[rev-vdW-DF2] clean Si(111)-2×2 with adatoms, band of the antisymmetric Si-Cl stretch of Cl bonded to Si (one mode per cell) at the reacting site after the step SiH2Cl2(g) → SiHCl2* + H* (at an adatom and the nearest rest atom (bare Si and bare Si)), 1.5 nm² cell (remark: the product may have lower forms): ν̃_harm = 537 1/cm
[rev-vdW-DF2] α-cristobalite SiO2(101) with 4.9 single silanols per nm², band of the antisymmetric B-Cl stretch of Cl bonded to B (mixed with the skeletal bend at B bonded to two Cl and O; one mode per cell) at the reacting site after the step O-SiMe3* + BCl3 → O-BCl2* + SiMe3Cl (earlier: SiMe3(NMe2) binds at O-H and loses NMe2 as HNMe2), 1.6 nm² cell (remark: such values missed their lab check in r2SCAN+rVV10; the product may have lower forms): ν̃_harm = 881 1/cm
[r²SCAN] A-lanthana, H_i–Al_La, charge +1, C1 but nearly Cs symmetry, local vibrational mode: the 5th highest of 7, mainly a stretch of O-Al (remark: its lab check passed, but had no case like this): ν_harm = 668 1/cm, ω_harm (¹⁶O→¹⁸O, one O at 1.80 Å from defect Al) = 652 1/cm
[r²SCAN+rVV10] Ru(0001) (clean), loss peak (mostly the symmetric C-H stretch of CH2 bonded to C and three Ru) in the infrared difference spectrum (after less before, reacting groups only, field normal to the surface, 20 cm-1 line width) of the step Et* → CH2=CH2* + H* (earlier: Et is adsorbed alone), 1.0 nm² cell (remark: such values missed their lab check in r2SCAN+rVV10; the product may have lower forms): ν̃_harm = 2404 1/cm